Formula & Space group & System & Functional & Remark & Result \\
\hline
Ca$_3$PdAg$_2$ & #123 & nickel substituting for palladium (Ni$_{Pd}$), 1/4 substitution & HSE06 & - & substitution energy E$_{sub}$ 1.77 eV \\
Rh$_8$Pt$_3$ & #12 & iron substituting for rhodium (Fe$_{Rh}$) (site 1 of 4), 1/24 substitution & optPBE-vdW & - & average DOS within approximately ±0.4 eV of the Fermi level 1.480 states/eV per atom; spin polarization near the Fermi level 1.93 %; total magnetization of the cell 3.657 Bohr magnetons; max. atomic spin moment m$_s$ 2.993 Bohr magnetons \\
(010)-oriented orthorhombic IrSi surface & - & 9.7 Å slab & rVV10 & - & theoretical energy gap 0.00 eV \\
Ni$_2$AuIn & #123 & copper substituting for gold (Cu$_{Au}$), 1/8 substitution & SevenNet-0 (machine-learned potential) & doubtful: it relaxed to a cell whose proportions differ from the given one's by over 8% & substitution energy E$_{sub}$ 0.14 eV \\
Fe6CoPt & P4/mmm & Mn substituting for Fe (site 3 of 3), 8.33% Mn & PBEsol & - & average DOS within approximately ±0.4 eV of the Fermi level 0.887 states/eV per atom; spin polarization near the Fermi level -18.64 %; total magnetization of the cell 35.9 Bohr magnetons; max. atomic spin moment m$_s$ 2.651 Bohr magnetons \\
(001)-oriented V$_{11}$Pt surface & #71 & 18.7 Å slab & r2SCAN & - & surface energy σ 3.06 J m⁻² \\
SnGe2Te3 & Cm & neutral Te vacancy (site 1 of 6), 36-atom cell & r2SCAN & - & average nearest-neighbor outward relaxation at the defect site -0.642 Å; maximum host-atom displacement 3.566 Å \\
Na10AsPO8Te2 & P-4m2 & - & TASK & - & average electron effective mass 0.45 m_0 \\